Calculated properties

Q: What does PBEsol on HSE06 geometries give for a Si dangling bond (backed by two O and one Si) with added Cl (charge 0; 1.8 Å into the amorphous SiO2 from the interface; nearest its centre are Cl at 1.0 Å, Si at 1.0 Å and O at 2.1 Å) in a stack of SiO2 on Si(110) (remark: atoms' shifts narrowly missed their lab check; one small model of the interface)?
A: The initial-state Si 2p binding-energy shift caused by the defect (one atom 1.0 Å from the defect's centre) is 0.61 eV, the initial-state O 1s binding-energy shift caused by the defect (one atom 2.1 Å from the defect's centre) is 0.09 eV, the initial-state O 1s binding-energy shift caused by the defect (one atom 2.2 Å from the defect's centre) is 0.19 eV, the initial-state Si 2p binding-energy shift caused by the defect (one atom 2.8 Å from the defect's centre) is 0.14 eV, the initial-state Si 2p binding-energy shift caused by the defect (one atom 3.3 Å from the defect's centre) is 0.03 eV and the initial-state O 1s binding-energy shift caused by the defect (one atom 3.3 Å from the defect's centre) is -0.06 eV.

Q: What does PBEsol on HSE06 geometries give for interstitial Si (charge -2; 5.8 Å into the amorphous Si3N4 from the interface; nearest its centre are Si at 0.0 Å, H at 1.4 Å and N at 1.7 Å) in a stack of SiO2 on Si3N4 (remark: atoms' shifts narrowly missed their lab check; one small model of the interface; includes a wider rearrangement of the stack; a bond of the stack has broken)?
A: The initial-state Si 2p binding-energy shift caused by the defect (one atom 3.1 Å from the defect's centre) is -0.98 eV, the initial-state N 1s binding-energy shift caused by the defect (one atom 3.2 Å from the defect's centre, the lower in value of 2 sorts there) is -1.13 eV, the initial-state N 1s binding-energy shift caused by the defect (one atom 3.2 Å from the defect's centre, the higher in value of 2 sorts there) is -0.93 eV, the initial-state N 1s binding-energy shift caused by the defect (one atom 3.3 Å from the defect's centre, the lower in value of 2 sorts there) is -2.57 eV, the initial-state N 1s binding-energy shift caused by the defect (one atom 3.3 Å from the defect's centre, the higher in value of 2 sorts there) is -0.96 eV and the initial-state N 1s binding-energy shift caused by the defect (one atom 3.4 Å from the defect's centre) is -0.47 eV.

Task: estimate the PBEsol on HSE06 geometries result for an N vacancy (charge +3; 3.7 Å into the amorphous Si3N4 from the interface at the Ga face (0001) of GaN; nearest its centre are N at 1.5 Å, H at 1.6 Å and Si at 2.1 Å) in a stack of GaN/Si3N4 heterostructure formed on the polar surfaces of GaN (remark: atoms' shifts narrowly missed their lab check; one small model of the interface; includes a wider rearrangement of the stack; a bond of the stack has broken; a lower structure may be missing).
Answer: initial-state Si 2p binding-energy shift caused by the defect (one atom 3.2 Å from the defect's centre, the lower in value of 2 sorts there) 0.45 eV, initial-state Si 2p binding-energy shift caused by the defect (one atom 3.2 Å from the defect's centre, the higher in value of 2 sorts there) 1.14 eV, initial-state Si 2p binding-energy shift caused by the defect (one atom 3.3 Å from the defect's centre) 1.16 eV and initial-state N 1s binding-energy shift caused by the defect (one atom 3.3 Å from the defect's centre) 0.77 eV

Task: estimate the PBEsol on HSE06 geometries result for a Si dangling bond (backed by two Si and one O) (charge 0; spin moment 1 μB; 0.6 Å into the Si from the interface; nearest its centre are Si at 0.0 Å, O at 1.7 Å and Si at 2.3 Å) in a stack of HfSiO4 on (001)-oriented Si (remark: atoms' shifts narrowly missed their lab check; one small model of the interface).
Answer: initial-state Si 2p binding-energy shift caused by the defect (one atom 0.0 Å from the defect's centre) 0.22 eV, initial-state O 1s binding-energy shift caused by the defect (one atom 1.7 Å from the defect's centre) 0.08 eV, initial-state Si 2p binding-energy shift caused by the defect (mean over 2 atoms 2.3 Å from the defect's centre) 0.10 eV, initial-state Si 2p binding-energy shift caused by the defect (one atom 3.1 Å from the defect's centre) 0.03 eV, initial-state O 1s binding-energy shift caused by the defect (one atom 3.4 Å from the defect's centre) -0.11 eV and initial-state Si 2p binding-energy shift caused by the defect (one atom 3.6 Å from the defect's centre) 0.04 eV

Task: estimate the PBEsol on HSE06 geometries result for an O vacancy (charge -1; spin moment 1 μB; 0.6 Å into the amorphous SiO2 from the interface; nearest its centre are Si at 1.4 Å, Hf at 1.9 Å and O at 2.1 Å) in a stack of monoclinic HfO2(001) on amorphous SiO2 (remark: atoms' shifts narrowly missed their lab check; one small model of the interface).
Answer: initial-state Si 2p binding-energy shift caused by the defect (one atom 3.7 Å from the defect's centre) -0.25 eV, initial-state O 1s binding-energy shift caused by the defect (one atom 3.9 Å from the defect's centre, the lower in value of 2 sorts there) -0.25 eV, initial-state O 1s binding-energy shift caused by the defect (one atom 3.9 Å from the defect's centre, the higher in value of 2 sorts there) -0.08 eV and initial-state O 1s binding-energy shift caused by the defect (one atom 4.0 Å from the defect's centre) -0.21 eV

Task: estimate the PBEsol on HSE06 geometries result for an O vacancy (charge 0; 5.4 Å into the amorphous SiO2 from the interface at the C face (000-1) of 4H-SiC; nearest its centre are Si at 1.4 Å, Si at 1.4 Å and O at 2.2 Å) in a stack of N-incorporated SiO2 on the polar surfaces of 4H-SiC (remark: atoms' shifts narrowly missed their lab check; one small model of the interface).
Answer: initial-state Si 2p binding-energy shift caused by the defect (one atom 3.5 Å from the defect's centre) 0.01 eV, initial-state Si 2p binding-energy shift caused by the defect (one atom 3.7 Å from the defect's centre) 0.08 eV, initial-state O 1s binding-energy shift caused by the defect (one atom 3.8 Å from the defect's centre) 0.02 eV, initial-state O 1s binding-energy shift caused by the defect (one atom 3.9 Å from the defect's centre) -0.04 eV, initial-state Si 2p binding-energy shift caused by the defect (one atom 4.0 Å from the defect's centre) 0.06 eV and initial-state O 1s binding-energy shift caused by the defect (one atom 4.1 Å from the defect's centre) -0.07 eV

Task: estimate the PBEsol on HSE06 geometries result for an O vacancy (charge 0; 2.2 Å into the amorphous SiO2 from the Si/SiO2 interface at the channel's upper face; nearest its centre are Si at 1.2 Å, Si at 1.4 Å and O at 2.2 Å) in a stack of ZrO2/SiO2 on Si(001) (remark: atoms' shifts narrowly missed their lab check; one small model of the interface).
Answer: initial-state Si 2p binding-energy shift caused by the defect (one atom 1.2 Å from the defect's centre) -0.12 eV, initial-state Si 2p binding-energy shift caused by the defect (one atom 1.4 Å from the defect's centre) -0.09 eV, initial-state O 1s binding-energy shift caused by the defect (one atom 2.2 Å from the defect's centre) 0.02 eV, initial-state O 1s binding-energy shift caused by the defect (one atom 2.3 Å from the defect's centre, the lower in value of 2 sorts there) 0.01 eV, initial-state O 1s binding-energy shift caused by the defect (mean over 2 atoms 2.3 Å from the defect's centre, the higher in value of 2 sorts there) 0.11 eV and initial-state O 1s binding-energy shift caused by the defect (one atom 2.6 Å from the defect's centre) -0.08 eV